amorphous SiO2 surface with an OH density of 4.1 nm⁻², reaction O-H* + HfCp(OMe)3 → O-Hf(C5H5)(OMe)2* + MeOH (HfCp(OMe)3 = (cyclopentadienyl)trimethoxohafnium) at a full inhibitor layer of (dimethylamino)trimethylsilane (bound by SiMe3(NMe2) + H* → SiC3H9* + C2H7N; 2.8 per nm²), less one molecule per cell,, 1.45 nm² surface unit cell, gas-phase pressure of 10 Pa / transition-state theory on r2SCAN+rVV10 (remark: not checked against measurements; one patch of a glass that a learned potential made; the slab has a lower form; with estimated vibrations) / log10 of the rate constant of desorption of the gaseous product in s⁻¹ (250 °C): 11.6 / log10 of the reaction probability per collision (250 °C): -3.0